We ran ωB97M-V//PBE0-D3(BJ) on the gas-phase reaction AlBr3(NH3) → AlBr3 + NH3 (remark: this method missed its lab check) and found that its bond dissociation energy at 298 K (as an enthalpy) is 150.5 kJ mol⁻¹, its G(products) − G(reactants) at 298 K and 1 bar is 109 kJ mol⁻¹, its G(products) − G(reactants) at 500 K and 1 bar is 80 kJ mol⁻¹ and its G(products) − G(reactants) at 700 K and 1 bar is 51 kJ mol⁻¹.
We ran DD-RSH-CAM on the Zn(Y) defect in cubic Y2O3 (Wyckoff position 24d, coordinated by 6 O at an average distance of 2.28 Å) (remark: a charge may not be stable; this method missed its lab check on levels) and found that its free-to-bound emission linewidth at room temperature (electron capture in charge state 0) is 0.72 eV.
When substitutional vanadium at the W site with an adjacent H adatom in free-standing monolayer 2H-WSe2 is calculated with rev-vdW-DF2 (remark: the same atoms are lower as another defect; a lower bound, as the guest's own compounds aren't counted; not checked against measurements), the neutral-state formation energy ΔHf (W-rich limit, V in equilibrium with bcc V and H with H2 gas) is 0.39 eV and the neutral-state formation energy ΔHf (Se-rich limit, V in equilibrium with bcc V and H with H2 gas) is -1.09 eV.
We ran PBE0-D3(BJ)/SMD//B3LYP-D4 on the rupture of the Si–Cl bond in SiCl3-Cl on reaction with F⁻ in aqueous medium (associative pathway, 3 additional explicit waters, etchant concentration 1 mol/L) (remark: this method missed its lab check) and found that its relative Gibbs energy of the pre-reactive complex (25 °C, separated reactants as zero) is 39.0 kJ mol⁻¹, its relative Gibbs energy of the intermediate adduct (25 °C, separated reactants taken as zero) is -26.8 kJ mol⁻¹, its ΔG of TS2 vs. separated reactants (Si–Cl cleavage, 25 °C) is -13.2 kJ mol⁻¹ and its product-complex free energy at 25 °C, referenced to the free reactants is -64.5 kJ mol⁻¹.
We ran transition-state theory on optB88-vdW//r2SCAN+rVV10 on the reaction O-H* + MoCl5 → O-MoCl4* + HCl at a full inhibitor layer of 3-hexyne (bound by hexyne + H* → C6H11*; 2.7 per nm²) on non-crystalline TiO2 with 4.1 surface OH groups per square nanometer (supercell area 1.46 nm², p_gas = 10 Pa) (remark: not checked against measurements; from a constrained structure, not a true saddle; one patch of a glass that a learned potential made; with estimated vibrations) and found that its lg(r_net / s⁻¹) per site, competing pathways excluded, T = 250 °C is -0.7, its lg(r_net / s⁻¹) per site, competing pathways excluded, T = 400 °C is -0.9 and its lg(r_net / s⁻¹) per site, competing pathways excluded, T = 550 °C is -1.0.
We ran r2SCAN-D4/SMD//B3LYP-D4 on the Si-Si oxidation step for Si in NH3/H2O2/H2O solution (cluster model: Si(SiH3)(OH)2-SiH3) (1 mol dm⁻³ preassociated etchant, 3 further water molecules treated explicitly, oxidation in more than one elementary step) (remark: this method missed its lab check; the change with temperature is unreliable) and found that its common logarithm of the transition-state theory (TST) rate per bond per second with 1 molar pre-associated etchant at 80 °C is 4.2.
We ran HSE06 on r2SCAN geometries on P-4m2 Si3Ge doped with 1.5×10²¹ cm⁻³ Sn (4.17% of the Si sites) (ordered alloy, periodic array of neutral dopants, site beside 2 Si and 2 Ge, at the undoped r2SCAN lattice, site symmetry mm2, no spin-orbit coupling) (remark: not checked against measurements; another form is close in energy, and other methods may prefer it) and found that its energy of the conduction valley at 0.33 of the way from Γ to Z relative to the band edge (undoped host) is 0.180 eV and its change on doping in the energy of the conduction valley at 0.33 of the way from Γ to Z relative to the band edge is 0.008 eV.
We ran HISS + one-dimensional multiphonon theory with HSE06 coupling on the H(i) defect in diamond cubic Si (spin-polarized, total moment 1 μB at charge state 0 and 0 μB at charge state -1, not the lowest-energy structure but a metastable one at charge state 0) (remark: one charge is never the lowest (negative U); other routes probably dominate; such values missed their lab check badly, and real capture can be far faster) and found that its electron-capture cross section of the 0 charge state at room temperature, direct multiphonon process is 6.3e-20 cm².
When an O atom (bonded to 2 In and 2 Ga; 3.41 Å from the defect) at an O vacancy (charge 0; the missing O was bonded to 3 In and 1 Zn; nearest metals In at 1.5 Å, In at 2.0 Å, In at 2.4 Å, Zn at 2.5 Å and Zn at 3.1 Å) in non-crystalline InGaZnO4 is calculated with LAK on r2SCAN geometries (remark: such values missed their lab check; a learned potential made the glass), the ¹⁷O NMR quadrupolar coupling parameter C_Q is 2.31 MHz.
When the (V(P) + V(Ga)) complex in 3C-GaP (most favourable atomic arrangement for each defect charge) is calculated with DFT-HSE06 (remark: not checked against measurements), the relaxation volume of the defect with charge +1, electron chemical potential at the VBM is 5.0 Å3, the relaxation volume at charge +1, Fermi level at the bottom of the conduction band is 1.8 Å3, the minimum dE_f/dε over defect orientations for biaxial tensile strain in the (001) plane, q = +1, EF at the VBM is -66 meV/%, the (dE_f/dε_∥)_max over orientations, (001) biaxial strain, tension positive, q = +1, EF = E_VBM is -14 meV/%, the strain sensitivity of the defect formation energy under [110] uniaxial tensile stress, signed minimum over orientations (q = +1, Fermi level at VBM) is -56 meV/% and the formation energy change per unit tensile strain under [110] uniaxial stress, highest value over orientations, q = +1, EF at the valence band maximum is -1 meV/%.
We ran DFT-r2SCAN on ruthenium diffusion by exchange with a vacancy in Ti5Si3 [#193] (Ti-site substitutional–vacancy pair, vacancy also on the Ti site) (remark: not checked against measurements) and found that its Eb(solute–vacancy), with Eb > 0 for attraction is 0.08 eV.
When the gas-phase DEA channel AlH2(CH=CH2) + e⁻ → C2H3⁻ + AlH2 is calculated with PBE0-D3(BJ)//ωB97X-D3(BJ) (remark: not checked against measurements), the Eth (thermochemical, 0 K) is 3.20 eV.
We ran LC-ωPBE-D3(BJ)/SMD//B3LYP-D4 on OH⁻-mediated Si–O bond scission in the SiO2 model cluster Si(OH)3-OSiH3 in water (no further explicit waters, etchant at 1 mol/L, associative path) (remark: this method missed its lab check; with so few waters the separated reactants lie too high, so the etchant seems too reactive) and found that its relative Gibbs energy of the pre-reactive complex (25 °C, separated reactants as zero) is -50.6 kJ mol⁻¹, its free energy of the Si–O bond-forming transition state TS1 relative to the isolated reactants at 25 °C is 7.1 kJ mol⁻¹, its relative Gibbs energy of the intermediate adduct (25 °C, separated reactants taken as zero) is -41.5 kJ mol⁻¹, its ΔG of TS2 vs. separated reactants (Si–O cleavage, 25 °C) is -16.7 kJ mol⁻¹ and its product-complex free energy at 25 °C, referenced to the free reactants is -46.0 kJ mol⁻¹.
When the gas-phase ion-pair formation e⁻ + TaF5(OMe2) → TaF5⁻ + Me2O⁺ + e⁻ is calculated with r2SCAN-D4//ωB97X-D3(BJ) (remark: not checked against measurements), the Eth (thermochemical, 0 K) is 9.50 eV.
When the initial uptake of methoxo(methyl)bis(methylcyclopentadienyl)hafnium after the inhibitor butanethiol (100 Pa; a layer with a one-molecule gap in each cell wherever it stays) on clean Cu(111) compared with amorphous SiO2 with an OH density of 4.1 nm⁻² (precursor pressure at the surface 10 Pa) is calculated with transition-state theory on rev-vdW-DF2//r2SCAN+rVV10 (no better than guessing on published processes) (remark: this method missed its lab check on sticking probabilities; first steps on ideal surfaces, not a film's selectivity; one patch of a glass that a learned potential made; the reference surface relaxed to a lower form; the slab has a lower form; this approach missed its lab check on selectivity; uptake on Cu(111) is rough), the log10 of the uptake rate ratio of Cu(111) to SiO2 at 150 °C is -36.7 and the log10 of the uptake rate ratio of Cu(111) to SiO2 at 250 °C is -30.6.
We ran ωB97M-V/SMD//B3LYP-D4 on the aqueous cleavage of the Si-O bond of SiH(SiH3)2-OH (a cluster model of silicon) by HF with H3O⁺ (3 additional explicit water molecules, 1 M preassociated etchant, associative pathway) (remark: this method missed its lab check) and found that its in vacuo electronic energy contribution to the free energy of activation at 25 °C is -24.5 kJ mol⁻¹, its implicit solvation contribution to the free energy barrier at 25 °C is 13.4 kJ mol⁻¹, its zero-point energy contribution to the Gibbs free energy of activation at 25 °C is 2.4 kJ mol⁻¹, its thermal enthalpy part of the Gibbs energy barrier at 25 °C is 1.0 kJ mol⁻¹ and its −TΔ‡S (25 °C) is 50.7 kJ mol⁻¹.
When an N atom (in C2H6N; bonded to 2 C, and to 2 Co of the surface) of the adsorbed product of the step SiMe3* → SiMe2* + Me* (earlier: SiMe3(NMe2) dissociates at its bond to NMe2) on clean Co(0001) (coverage 1.19 × 10¹⁴ cm⁻²) is calculated with RPBE ΔSCF on r2SCAN+rVV10 geometries (remark: its lab check passed, but had no case like this; the product may have lower forms), the N 1s core-level binding energy relative to EF (calibrated against one experimental peak) is 398.02 eV.
We ran DFT-PBEsol on the clean ZrN(100) surface with an adsorbed In_5 cluster (prior to any reaction with the substrate) (remark: the same calculation in r2SCAN+rVV10 missed its lab check) and found that its energy of the heaped or upright form less the flat-lying form is 0.38 eV.
When HF2⁻-mediated Si–Ge bond scission in the SiGe model cluster SiH(OH)2-GeH3 in water (associative pathway, 3 additional explicit waters, etchant concentration 1 mol/L) is calculated with ωB97M-V/SMD//B3LYP-D4 (remark: this method missed its lab check; ωB97M-V's barriers for Ge and SiGe are far above those from measured etch rates), the in vacuo electronic energy contribution to the free energy of activation at 25 °C is -79.5 kJ mol⁻¹, the implicit solvation contribution to the free energy barrier at 25 °C is 59.5 kJ mol⁻¹, the zero-point energy contribution to the Gibbs free energy of activation at 25 °C is 11.9 kJ mol⁻¹, the thermal enthalpy part of the Gibbs energy barrier at 25 °C is -1.0 kJ mol⁻¹ and the −TΔ‡S (25 °C) is 54.7 kJ mol⁻¹.
When AlCl3 on the unhydroxylated, clean rutile SnO2(110) slab (coverage 0.78 × 10¹⁴ cm⁻², molecular state) is calculated with RPA+rSE@PBEsol//r2SCAN+rVV10 (remark: not checked against measurements; partly dissociated, with a bond stretched by over 18%; depends on the slab's thickness; counts from the monomer, though the vapour can be largely dimers), the energy of adsorption, negative when adsorption is favorable is -3.08 eV.
When Ba on Cu's site in Cu2O [Pn-3m] is calculated with HSE06 + a hydrogenic model with r2SCAN's band mass (remark: spin-orbit coupling matters here, and is left out; this method missed its lab check), the trap level Et − Ev (+1/0) is 1.88 eV and the trap depth Ec − Et (+1/0) is 0.15 eV.
When wurtzite-type Al0.67Sc0.33N containing Hf at 6.25% of cation sites and charge-balancing cation vacancies at 2.08% of cation sites (zero stress, one Al28Sc16Hf3N48 special quasirandom structure (SQS)) is calculated with r2SCAN+rVV10, the longitudinal acoustic velocity along c (open circuit) is 7.90 km/s.
When the (O(i) + Ge(Zr)) complex in monoclinic ZrO2 (most favourable atomic arrangement for each defect charge) is calculated with DD-r2SCAN (remark: not checked against measurements), the trap level Et − Ev (+1/0) is 1.60 eV, the pressure coefficient of ε(+1/0) − EV is 51 meV/GPa and the linear pressure coefficient of E_CBM − ε(+1/0) is -49 meV/GPa.
We ran PBEsol in Quantum ESPRESSO on r2SCAN+rVV10 geometries on a free-standing Hf0.5Zr0.5O2 slab (parent phase: polar orthorhombic Pca21, orientation: (111), cation layers: 6) (Ps along c, interleaved Hf and Zr atomic layers, nothing adsorbed) (remark: not checked against measurements; includes the effect of the field from its faces' net charge) and found that its surface excess energy per unit area relative to the parent crystal, averaged over both sides is 1.386 J/m^2.